Computed values

- Ag₃MoTe₄ in P4̄3m: r2SCAN+rVV10 atomic volume 32.1 Å3/atom
- Mn₅Co₃ in P4/mmm: r²SCAN atomic volume 12.2 Å3/atom